Computed values

PET-OMAD-S (machine-learned potential) run on tetragonal RbCaCl3 (No. 127) finished: formation energy per atom = -2.3 eV/atom
LDA run on tetragonal CaAuBi (No. 129) finished: computed electronic band gap = 0.0 eV
PBEsol run on Ru5Ir2Si2Ge2 (P3m1) finished: computed electronic band gap = 0.0 eV
HSE06 run on tetragonal SrZnBiSb (No. 139) finished: computed electronic band gap = 0.0 eV
r²SCANh run on RbInBiH (P3m1) (remark: doubtful) finished: computed minimum vertical band gap = 0.681 eV
r2SCAN run on tetragonal Sc3Au5 (No. 123) finished: formation energy per atom = -0.9 eV/atom
HSE06 run on trigonal SrZrTeO6 (No. 149) finished: cell length a = 5.399 angstrom, lattice constant c = 5.302 angstrom, mass density = 4.993 g/cc, mean NN distance = 2.013 angstrom
r²SCAN+rVV10 run on monoclinic IrGeTe4 (No. 10) finished: density of states N(E) averaged over approximately E_F ± 0.2 eV = 0.356 states/eV per atom, VRH shear modulus G = 33.50 GPa, Hill Young's modulus E_H = 84.87 GPa, VRH Poisson's ratio = 0.267, aggregate compressional wave velocity V_P = 3.537 km/s, isotropic aggregate V_S = 1.994 km/s